We ran DD-PBE0 on HSE06 geometries on platinum incorporated on the zinc sublattice (Pt_Zn) in zincite (ZnO) (charge +1, spin 1/2, about Cs symmetry, nucleus: Zn with 4 O at 1.96 to 2.01 Å, 3.05 Å from the atom with the most spin, mean of 2 alike) and found that its ⁶⁷Zn quadrupolar coupling constant CQ is 7.79 MHz and its net unpaired spin inside the atomic Voronoi polyhedron is 0.010 electrons.
When lithium incorporated on the zinc sublattice (Li_Zn) in InGaZnO₄ (space group No. 10) (Ga and Zn ordered in rows, charge +1, spin 1, about C1 symmetry, nucleus: Zn with 4 O at 1.94 to 1.98 Å, 2.54 Å from the atom with the most spin) is calculated with PBEsol on HSE06 geometries, the ⁶⁷Zn quadrupolar coupling constant CQ is -6.27 MHz and the net unpaired spin inside the atomic Voronoi polyhedron is 0.027 electrons.